Computed values

Y₂AgGa (Amm2) by HSE06 hybrid DFT -> bulk modulus 66 GPa
CaMgCu (P4/nmm) by MACE-MPA-0 (machine-learned potential) -> bulk modulus 35 GPa